## ordered CdS0.25Se0.75 in #6, -0.8% biaxial strain parallel to (001)
evGW0@r²SCAN results
calculated smallest direct gap: 1.526 eV

## ScRuGe in P-62m
SevenNet-0 (machine-learned potential) results
volume: 16 Å³/atom